Calculated properties

r²SCAN gives hexagonal VZrC$_2$ (P$\bar{6}$m2) (in the unit cell of VTaC$_2$) a density of states within about 0.2 eV of the Fermi level of 0.300 states/eV per atom and a mean Fermi velocity of 4.643 10⁵ m/s.